First-principles data

1. Os2USi2 (C2/m), neutral Si-site vacancy, 30 atoms per supercell, pure elements as reference: HSE06 (remark: doubtful: it includes the strain energy of another functional's geometry) formation enthalpy 5.29 eV